DFT results

compound; case; method; remark; adsorption-induced deformation energy of the surface [eV]; distortion energy of the adsorbate, E_dist,ads [eV]; adsorbate-surface interaction energy relative to the deformed fragments [eV]; E_ads,nl (nonlocal dispersion part of the adsorption energy) [eV]; adsorption ΔZPE [eV]; highest harmonic vibrational frequency of the adsorbate [cm⁻¹]
hydroxylated α-Al2O3(1-102) with 4.1 terminal OH and 4.1 bridging OH per nm², with HBr adsorbed; not dissociated, surface concentration 0.82E14 cm-2; r2SCAN+rVV10; at best metastable, as a reacted form is lower in r2SCAN+rVV10; 0.11; 0.00; -0.54; -0.20; 0.06; 2544